HSE06 run on cubic CdZn3Se4 in P-43m, V_Zn center (remark: further charges may be stable) finished: E(0/2+) - E_VBM = 0.42 eV, E_CBM - E(0/2+) = 1.67 eV, E(2-/0) - E_VBM = 0.70 eV, E_CBM - E(2-/0) = 1.40 eV
HSE06 run on wurtzite aluminium nitride, Hf_Al–Hf_Al pair finished: E(2-/-) - E_VBM = 5.54 eV, E_CBM - E(2-/-) = 0.06 eV
r2SCAN+rVV10 with HSE06 band edges run on monoclinic Cd2Ge2As3P in C2, Co_Ge center finished: E(2-/-) - E_VBM = 0.60 eV, E_CBM - E(2-/-) = 0.22 eV
PBE0 run on α-Al2O3 in R-3c, vacancy of Al next to interstitial H (remark: the host may rearrange around v_Al–H_i(+2); the host may rearrange around v_Al–H_i(+1)) finished: E(+/2+) - E_VBM = 1.08 eV
DD-RSH-CAM run on MgSnO3 in R3c, interstitial H finished: E(0/+) - E_VBM = 5.52 eV, E_CBM - E(0/+) = 0.04 eV
DD-RSH-CAM run on tetragonal BaTiO3 in P4mm, Ta on Ba's site (remark: By its imaginary polar vibration the perfect crystal would distort at 0 K, and these numbers are for the undistorted form) finished: E(2+/3+) - E_VBM = 3.29 eV, E_CBM - E(2+/3+) = 1.05 eV
DD-RSH-CAM run on monoclinic CaTa2O(P4O13)(P2O7) in C2/m, Li_Ca center (remark: further charges may be stable) finished: E(-/0) - E_VBM = 3.16 eV, E_CBM - E(-/0) = 4.26 eV
HSE06 run on AgMg2InTe4 in I-42m, Fe on Mg's site finished: E(0/+) - E_VBM = 0.03 eV, E_CBM - E(0/+) = 2.02 eV